First-principles data

[PBEsol+D3(BJ)] MgGeBr6 (R3): electron effective mass = 0.55 m_0
[rev-vdW-DF2] BN (Fmm2), sheet, 2 layers: cleaving energy = 0.37 J m-2
[r2SCAN] ScZnSi (P-6m2), neutral point defect B_i, 36-atom cell, chemical potentials of the pure elements (remark: doubtful): formation energy = 1.39 eV
[PBE] (1 0 0)-oriented HfTiO4 surface (Pmma), 3.9 Å thin film: mean distance to the closest neighbouring atom = 1.910 Å, film thickness t from the outermost nuclear positions = 2.446 Å, minimum interatomic distance = 1.782 Å
[PBE] (1 0 0)-oriented ε-Au3In surface, 7.1 Å thin film (remark: doubtful: it includes the strain energy of another functional's geometry): surface energy per unit area = 0.71 J m-2
[r2SCAN] Hf2S2SeTe (P3m1), point defect I_Te, 1 out of 4 (remark: doubtful: it includes the strain energy of another functional's geometry): ΔE_sub = -0.01 eV
[PBE] (0 0 1)-oriented PdAu2 surface (Cmcm), 6.2 Å thin film: work function φ = 5.21 eV
[PBE+D3(BJ)] In3Ga3S2Se4 (Cm), ultrathin sheet, 1 layer thick: mean distance to the closest neighbouring atom = 2.509 Å, thickness d from the bottommost to the topmost atom = 5.185 Å, cell length a = 3.837 Å, lattice constant b = 19.90 Å